Calculations on LiIrGa2 (Fm-3m) with GGA-PBEsol yield an average DOS within approximately ±0.4 eV of the Fermi level of 0.407 states/eV per atom.

With GGA-PBEsol, we obtain for Ga substituting for Sn in LaIr2SnSb (Cmme) (1 in 6) an average DOS within approximately ±0.4 eV of the Fermi level of 0.612 states/eV per atom.

Calculations on the point defect Si_Al (next to 8 Ir) in Al5Ir4Pt (P4/mmm) (1/20 substitution) with r2SCAN+SOC yield an average DOS within approximately ±0.4 eV of the Fermi level of 0.210 states/eV per atom.

Calculations on the neutral point defect Ge_W in Ge2Si2TaW (P4/mmm) (24-atom supercell) with v2-sregTM yield an average DOS within approximately ±0.4 eV of the Fermi level of 0.312 states/eV per atom.

Calculations on FeMn2Ni3Pd3 (R32) with r2SCAN+rVV10 (remark: not the ground state) yield an average DOS within approximately ±0.4 eV of the Fermi level of 0.702 states/eV per atom, a spin polarization P close to the Fermi level of -55.16 % and a largest on-site spin moment of 3.874 Bohr magnetons.

With r²SCAN, we obtain for Se substituting for Te (8-fold site) in Y7Au2Te2 (Imm2) (1 in 6) an average DOS within approximately ±0.4 eV of the Fermi level of 0.839 states/eV per atom.

With r²SCAN, we obtain for AlCo5 (P-62m) an average DOS within approximately ±0.4 eV of the Fermi level of 0.839 states/eV per atom, a spin polarization P close to the Fermi level of -62.96 % and a largest on-site spin moment of 1.792 Bohr magnetons.

Calculations on NbPdSi (Pnma) with HISS yield an average DOS within approximately ±0.4 eV of the Fermi level of 0.395 states/eV per atom.

Calculations on Ba4O10Sc3 (I4/mmm) with HSE yield an average DOS within approximately ±0.4 eV of the Fermi level of 0.720 states/eV per atom.

With r²SCAN, we obtain for the neutral point defect V_Ni (6-fold site) in AlNiSc (P31m) (27-atom supercell) an average DOS within approximately ±0.4 eV of the Fermi level of 0.612 states/eV per atom.

Calculations on the point defect Sr_Ba in BaCaZn (P4/mmm) (Sr doping level: 25%) with DFT-LDA yield an average DOS within approximately ±0.4 eV of the Fermi level of 0.794 states/eV per atom.

With GGA-PBEsol, we obtain for the point defect Cd_Pd in Au2PdSn (I-4m2) (1/8 substitution) (remark: doubtful) an average DOS within approximately ±0.4 eV of the Fermi level of 0.404 states/eV per atom.

Calculations on the neutral point defect V_Pt (site 2 of 4) in AuCu2Pt9 (P4/mmm) (48-atom supercell) with r²SCAN yield an average DOS within approximately ±0.4 eV of the Fermi level of 0.865 states/eV per atom.

Calculations on a neutral Pt vacancy (12-fold site) in Pt2PdAl (Fmmm) (32-atom cell) with HSEsol yield an average DOS within approximately ±0.4 eV of the Fermi level of 0.420 states/eV per atom.

With DFT-LDA, we obtain for CdSSnTe (Pmmn) an average DOS within approximately ±0.4 eV of the Fermi level of 0.202 states/eV per atom.

Calculations on the neutral point defect Ag_Al (site 4 of 4) in AgAl4Cu (P3m1) (24-atom supercell) with DFT-LDA yield an average DOS within approximately ±0.4 eV of the Fermi level of 0.331 states/eV per atom.